Formula & Space group & System & Theory & Remark & Result \\
\hline
Y2IrGe2 (010) surface & C2/m, no. 12 & Y2IrGe2 termination above Y2IrGe2 & DFT-r2SCAN & - & E_surf 1.68 J/m2 \\
chalcopyrite MgSiAs2 & - & phosphorus on the silicon site (PSi) & DD-RSH-CAM & further charges may be stable & ε(-/+) − E_v 1.63 eV; E_c − ε(-/+) 0.30 eV \\